Computed values

When Al2MoW4 (space group R-3m) is calculated with EAM (force field), the compression modulus is 204 GPa. We ran HSE06 hybrid DFT on ZrNbMo (space group Imma) and found that its compression modulus is 176 GPa. We ran MEAM (force field) on CrCo5 (space group C2/m) and found that its compression modulus is 196 GPa. When InGa3Al4N2P6 (space group Cm) is calculated with MACE-MPA-0 (machine-learned potential), the compression modulus is 83 GPa. We ran rVV10 on PtV2S6 (space group C2/m) and found that its compression modulus is 49 GPa. We ran PET-OMat-S (machine-learned potential) on Mn4GaC2As (space group P-6m2) and found that its compression modulus is 183 GPa. When Mg5HfAg4 (space group P4/mmm) is calculated with GGA-PBEsol, the compression modulus is 74 GPa. When ZrTiB (space group Cm) is calculated with HSE06 hybrid DFT, the compression modulus is 145 GPa. When ZrPd2Zn2 (space group P4/mbm) is calculated with MACE-MPA-0 (machine-learned potential), the compression modulus is 130 GPa. When Ba2SrSn2Sb4 (space group C2/m) is calculated with GGA-PBEsol, the compression modulus is 25 GPa. When RhPtNiAl3 (space group P4mm) is calculated with SevenNet-0 (machine-learned potential), the compression modulus is 171 GPa. We ran GGA-PBEsol on BaScTe3 (space group C2/m) and found that its compression modulus is 28 GPa.